First-principles data

DFT-HSE06 gives rhodium bismuth sulfide (RhBiS2) [R-3m, #166] a K0 of 96 GPa.
DFT-r2SCAN predicts that ordered Al0.5In0.5N [Cmmm, #65] has a K0 of 162 GPa.
DFT-PBEsol predicts that manganese titanium sulfide (Mn2TiS4) [C2/m, #12] has a K0 of 82 GPa.
WC gives NaLi2TeF [P4/mmm, #123] a K0 of 43 GPa.